Within PBE0-D3(BJ)//ωB97X-D3(BJ), the gas-phase dissociative ionization e⁻ + C2F5Cl → CF3CFCl + F⁺ + 2 e⁻ (parent molecule: chloropentafluoroethane) is found to have a thermochemical threshold Eth(0 K) of 22.21 eV.
the gas-phase dissociative ionization e⁻ + Zr(NMe2)(OH) → Zr(NMe2) + OH⁺ + 2 e⁻ was studied in ωB97M-V//ωB97X-D3(BJ) (remark: not checked against measurements; a ground state's spin is unsure; spin-contaminated), where its thermochemical threshold Eth(0 K) equals 18.41 eV.
Within r²SCAN-D4//ωB97X-D3(BJ), the gas-phase dissociative ionization e⁻ + HfEtCl2 → HfCl2⁺ + C2H5 + 2 e⁻ (remark: not checked against measurements) is found to have a thermochemical threshold Eth(0 K) of 10.28 eV.
the gas-phase dissociative electron attachment e⁻ + WF5 → WF4⁻ + F was studied in PBE0-D3(BJ)//ωB97X-D3(BJ) (remark: not checked against measurements), where its thermochemical threshold Eth(0 K) equals 2.71 eV.
Within ωB97M-V//ωB97X-D3(BJ), the gas-phase dissociative ionization e⁻ + 4-FC6H4NH2 → C6H4F (SMILES Fc1cc[c]cc1) + NH2⁺ + 2 e⁻ (parent molecule: 4-fluoroaniline) is found to have a thermochemical threshold Eth(0 K) of 15.58 eV.
Within ωB97M-V//ωB97X-D3(BJ), electron-impact ion-pair formation from gas-phase P(NH2)2 yielding P(NH2)⁺ and NH2⁻ (remark: not checked against measurements) is found to have a thermochemical threshold Eth(0 K) of 10.08 eV.
the gas-phase dissociative ionization e⁻ + Sn(OH)(acac) → Sn(OH) + acac⁺ (rearranged) + 2 e⁻ (acac: acetylacetonato) was studied in ωB97M-V//ωB97X-D3(BJ) (remark: not checked against measurements), where its thermochemical threshold Eth(0 K) equals 12.20 eV.
the gas-phase dissociative ionization e⁻ + As2H4 → AsH2AsH⁺ + H + 2 e⁻ (parent molecule: diarsane) was studied in ωB97M-V//ωB97X-D3(BJ), where its thermochemical threshold Eth(0 K) equals 11.23 eV.
the gas-phase dissociative electron attachment e⁻ + SiH2Me → SiH2 + CH3⁻ was studied in r²SCAN-D4//ωB97X-D3(BJ) (remark: not checked against measurements), where its thermochemical threshold Eth(0 K) equals 3.05 eV.
Within B2GP-PLYP-D3(BJ)//ωB97X-D3(BJ), the gas-phase dissociative electron attachment e⁻ + InMe2(NH2) → InMe(NH2)⁻ + CH3 (remark: not checked against measurements; a structure keeps a stray imaginary mode) is found to have a thermochemical threshold Eth(0 K) of 1.18 eV.
Within ωB97M-V//ωB97X-D3(BJ), electron-impact ion-pair formation from gas-phase HfCl2(OH)2 yielding HfCl2(OH)⁺ and OH⁻ (remark: not checked against measurements) is found to have a thermochemical threshold Eth(0 K) of 11.38 eV.
the gas-phase ion-pair formation e⁻ + HfCp2(OH)2 → HfCp(OH)2⁺ + Cp⁻ + e⁻ was studied in B2GP-PLYP-D3(BJ)//ωB97X-D3(BJ) (remark: not checked against measurements), where its thermochemical threshold Eth(0 K) equals 7.84 eV.
Within ωB97M-V//ωB97X-D3(BJ), the gas-phase dissociative ionization e⁻ + CH2FCF2 → CH2FCF + F⁺ + 2 e⁻ (parent molecule: 1,1,2-trifluoroethyl radical) (remark: not checked against measurements) is found to have a thermochemical threshold Eth(0 K) of 21.96 eV.
Within B2GP-PLYP-D3(BJ)//ωB97X-D3(BJ), the gas-phase reaction e + ZrHCl2 → ZrHCl + Cl⁺ + 2e (remark: not checked against measurements) is found to have a thermochemical threshold Eth(0 K) of 18.27 eV.
the reaction NiCl2(AsH3)(g) + e⁻ → NiCl2⁻(g) + AsH3(g) was studied in r²SCAN-D4//ωB97X-D3(BJ) (remark: not checked against measurements), where its thermochemical threshold Eth(0 K) equals -1.96 eV.
Within PBE0-D3(BJ)//ωB97X-D3(BJ), the gas-phase dissociative electron attachment e⁻ + Nb(OMe) → Nb⁻ + OCH3 (remark: not checked against measurements; an atom's spin-orbit lowering may be too small) is found to have a thermochemical threshold Eth(0 K) of 3.54 eV.
electron-impact cracking of SnCl(OH)3 gas to SnCl(OH)2⁺ + OH + 2e⁻ was studied in CCSD(T)//ωB97X-D3(BJ) (remark: not checked against measurements), where its thermochemical threshold Eth(0 K) equals 12.07 eV.
Within CCSD(T)//ωB97X-D3(BJ), the gas-phase dissociative ionization e⁻ + SiCl2(NMe2) → SiCl2⁺ + NMe2 + 2 e⁻ (remark: not checked against measurements) is found to have a thermochemical threshold Eth(0 K) of 11.91 eV.
Within B2GP-PLYP-D3(BJ)//ωB97X-D3(BJ), the gas-phase reaction e + AsO2F → AsO2 + F⁺ + 2e (remark: not checked against measurements) is found to have a thermochemical threshold Eth(0 K) of 21.16 eV.
the gas-phase reaction e + ZrHCl3 → ZrCl3 + H⁺ + 2e was studied in CCSD(T)//ωB97X-D3(BJ) (remark: not checked against measurements), where its thermochemical threshold Eth(0 K) equals 16.53 eV.
Within ωB97M-V//ωB97X-D3(BJ), the reaction InCl2(NiPr2)(g) + e⁻ → InCl2⁻(g) + NiPr2(g) (remark: not checked against measurements) is found to have a thermochemical threshold Eth(0 K) of -0.85 eV.
Within r²SCAN-D4//ωB97X-D3(BJ), the SeF4⁻ + F dissociation channel of electron attachment to an isolated SeF5 molecule (remark: not checked against measurements) is found to have a thermochemical threshold Eth(0 K) of -0.88 eV.
Within PBE0-D3(BJ)//ωB97X-D3(BJ), the gas-phase dissociative ionization e⁻ + BMe2(NMe3) → BMe(NMe3) + CH3⁺ + 2 e⁻ (remark: not checked against measurements) is found to have a thermochemical threshold Eth(0 K) of 13.85 eV.
Within PBE0-D3(BJ)//ωB97X-D3(BJ), the gas-phase dissociative electron attachment e⁻ + AlCpH → AlH⁻ + Cp (remark: not checked against measurements) is found to have a thermochemical threshold Eth(0 K) of 1.97 eV.
Within B2GP-PLYP-D3(BJ)//ωB97X-D3(BJ), the gas-phase reaction e + SiH2FCl → SiHFCl + H⁺ + 2e (remark: not checked against measurements) is found to have a thermochemical threshold Eth(0 K) of 17.48 eV.
Within B2GP-PLYP-D3(BJ)//ωB97X-D3(BJ), the gas-phase reaction e + NF2Br → NF2 + Br⁺ + 2e (remark: not checked against measurements) is found to have a thermochemical threshold Eth(0 K) of 12.55 eV.
Within ωB97M-V//ωB97X-D3(BJ), the gas-phase ion-pair formation e⁻ + SiCl(OMe) → Si(OMe)⁺ + Cl⁻ + e⁻ (remark: not checked against measurements) is found to have a thermochemical threshold Eth(0 K) of 7.19 eV.
Within PBE0-D3(BJ)//ωB97X-D3(BJ), the gas-phase ion-pair formation e⁻ + SnMeCl3 → SnMeCl2⁺ + Cl⁻ + e⁻ (remark: not checked against measurements) is found to have a thermochemical threshold Eth(0 K) of 7.99 eV.
the gas-phase dissociative ionization e⁻ + Ru(CNMe) → Ru⁺ + CNMe + 2 e⁻ (CNMe: methyl isocyanide) was studied in ωB97M-V//ωB97X-D3(BJ) (remark: not checked against measurements; unsure, as CCSD(T) disagrees; an atom's spin-orbit lowering may be too small), where its thermochemical threshold Eth(0 K) equals 8.62 eV.
Within B2GP-PLYP-D3(BJ)//ωB97X-D3(BJ), the Ti⁻ + NH3 channel in DEA to Ti(NH3) in the gas phase (remark: not checked against measurements) is found to have a thermochemical threshold Eth(0 K) of 0.72 eV.
the gas-phase dissociative electron attachment e⁻ + PhEt → Ph + C2H5⁻ (parent molecule: ethylbenzene) was studied in CCSD(T)//ωB97X-D3(BJ) (remark: not checked against measurements), where its thermochemical threshold Eth(0 K) equals 4.57 eV.
Within PBE0-D3(BJ)//ωB97X-D3(BJ), the gas-phase dissociative electron attachment e⁻ + AsCl2(NEtMe) → AsCl(NEtMe)⁻ + Cl (remark: not checked against measurements) is found to have a thermochemical threshold Eth(0 K) of 2.00 eV.